r2SCAN+rVV10 run on Cl-substituted a-HfO₂, 3.3 of the initial 6.7 OH per nm² exchanged for Cl, in-plane supercell area: 1.20 nm2 (remark: a rebuilt layer, which a real surface needn't reach; one patch of a glass that a learned potential made) finished: change in the vacuum level from the unmodified surface, with potentials aligned deep in the slab = 1.42 eV